DFT results

a-Hf0.6Al0.4O1.31N0.33/4H-SiC by r2SCAN with hybrid band edges (remark: a learned potential made the glass; this method failed a lab check: barrier for electrons) → electron barrier 0.653 eV
cubic TiW (110) [bcc (110)] on orthorhombic Rb2S5 (001) by r2SCAN+rVV10 → shortest distance across 2.34 Å, interface dipole 1.08 eV